crystal  case  method  remark  stable charge with the Fermi level at the VBM of Si0.5Ge0.5 [e]  stable charge with the Fermi level at the CBM of Si0.5Ge0.5 [e]
vacant Si site near the interface between a pseudomorphic Si0.5Ge0.5 layer and its Si(001) substrate  4.8 Å into the Si from interface 1, at a site bonded to 4 Si  TASK  one site in one model; shallow levels aren't counted  0.00  -2